{"formula": "orthorhombic iron nickel boride (Fe3NiB2)", "sg": "#42", "xc": "SevenNet-l3i5 (machine-learned potential)", "enthalpy of formation [eV/atom]": -0.30}